Sr₂Ag₄ZnAl₃ (P4̄m2, #115), neutral V_Al (5-fold site), calculated in a cell of 40 atoms by r2SCAN+SOC -> DOS near EF (about ±0.4 eV) 0.498 states/eV per atom
ZrNi₂Sb (P6₃/mmc, #194) by DFT-HSE06 -> DOS near EF (about ±0.4 eV) 0.450 states/eV per atom
Ca₃CuN₂O (P4/mmm, #123) by DFT-PBEsol -> DOS near EF (about ±0.4 eV) 0.442 states/eV per atom
BaPd₅Au₇ (Imm2, #44), Pt_Pd (next to 7 Au and 3 Pd), Pt doping level: 20% by DFT (LDA) -> DOS near EF (about ±0.4 eV) 0.512 states/eV per atom